Crystal & Case & Method & ¹⁷O C$_{Q}$ [MHz] & N↑ − N↓ in the atom's Voronoi cell [electrons] \\
\hline
α-quartz SiO$_{2}$ & Ge–O complex ($\mathrm{Ge_{Si}}$–$\mathrm{O_{i}}$), charge +2, spin 1, about C1 symmetry, nucleus: O with 1 Si at 1.64 Å and 1 Ge at 1.72 Å, 2.61 Å from the atom with the most spin & r²SCAN on HSE06 geometries & -6.25 & 0.024 \\